Simulation summary

Crystal & System & Method & Remark & Result \\
\hline
reaction of adsorbed N$_{2}$H$_{4}$ with adsorbed Cl to give adsorbed NH$_{2}$NH and adsorbed HCl on Ru(0001) pre-covered with 5.9 Cl atoms per nm² & 1.02 nm² cell & rev-vdW-DF2 & this method missed its lab check on clean surfaces' barriers & E$_{a}$ relative to separately adsorbed reactants 1.80 eV; activation barrier for the back reaction starting from separately adsorbed products 0.84 eV \\
cyclo[CCCH$_{2}$CH$_{2}$CCHCH$_{2}$CH$_{2}$]* + O* → cyclo[CCCH$_{2}$CH$_{2}$CCCH$_{2}$CH$_{2}$]* + OH* on Ir(100) & - & RPBE//rev-vdW-DF2 & - & E$_{a}$ relative to separately adsorbed reactants 1.12 eV \\
acac* + O* → CH$_{3}$C(O)CHC(CH$_{2}$)O* + OH* on the Rh(100) surface & acac: acetylacetonate & optB88-vdW//rev-vdW-DF2 & the same calculation in rev-vdW-DF2 missed its lab check & E$_{a}$ relative to separately adsorbed reactants 0.87 eV \\